First-principles data

Ge-doped t-ZrO2 (P42/nmc, 18.8% Ge on cation sites), stress-free, one quasi-random Zr26Ge6O64 cell by r²SCAN+rVV10 -> mean Bader charge on Ge atoms 2.50 e, mean Bader charge on Zr atoms 2.69 e, mean Bader charge on O atoms -1.33 e
Ge-doped t-Hf0.5Zr0.5O2 (P42/nmc, 6.25% Ge on cation sites), clamped to the polar phase's (111) plane at -1% biaxial strain, in its own lowest orientation, one quasi-random Hf15Zr15Ge2O64 cell by r²SCAN+rVV10 (remark: the tetragonal cell is distorted, and is tetragonal only on average) -> mean Bader charge on Ge atoms 2.51 e, mean Bader charge on Hf atoms 2.73 e, mean Bader charge on Zr atoms 2.70 e, mean Bader charge on O atoms -1.35 e